With rev-vdW-DF2, we obtain for SiH3Cl adsorbed on Mo(321) (remark: some starts fell apart, so it may be short-lived) a ΔZPVE on adsorption of -0.05 eV, a q_Bader(ads) of -0.83 e, a work function change upon adsorption at one adsorbate per 1.11 nm² of 0.13 eV and a highest unscaled harmonic adsorbate frequency ω_max of 2132 cm⁻¹.

Calculations on the reaction HfCl4 → HfCl3* + Cl* (opening one of the surface's Si-O bonds) on SiO2(101) (α-cristobalite, 4.9 surface Cl/nm²) (A = 1.63 nm² per cell) with ωB97M-V//r2SCAN+rVV10 (remark: not checked against measurements) yield an adsorbed-product state energy with respect to the isolated reactants of 1.40 eV.